Simulation summary

Q: What does r²SCAN+U give for Cu8Fe4Sc4Ti2O21 (space group P1)?
A: The average volume per atom is 11.8 Å^3/atom.

Q: What does r2SCAN meta-GGA give for BaPt5In2 (space group Pnnm)?
A: The theoretical density is 13.71 g cm⁻³, the decomposition energy (negative if stable) is 15 meV per atom, the cohesive energy (E_coh) is 5.08 eV/atom and the density of states at the Fermi level is 0.42 per eV per atom.

Q: What does r²SCAN+rVV10 give for the (11-21) surface of Ga2Sb2S (space group P-6m2) (remark: perhaps lowered by a distortion)?
A: The surface formation energy is 0.28 J/m^2.

Task: estimate the r2SCAN meta-GGA result for Nb3AlC (space group Cmcm).
Answer: shear elastic modulus 105 GPa and Young's modulus E 267 GPa

Task: estimate the r²SCAN+rVV10 result for Mo3PN4 (space group P-6m2).
Answer: enthalpy of formation -0.56 eV/atom

Task: estimate the r2SCAN meta-GGA result for CaCu3Co2Ge2O12 (space group Pn-3).
Answer: average volume per atom 9.2 Å^3/atom

Q: What does r²SCAN+rVV10 give for BiRhRuO6 (space group P2/c)?
A: The average volume per atom is 11.5 Å^3/atom.

Task: estimate the r²SCAN+rVV10 result for YPtTiTe5 (space group P4/nmm).
Answer: enthalpy of formation -0.67 eV/atom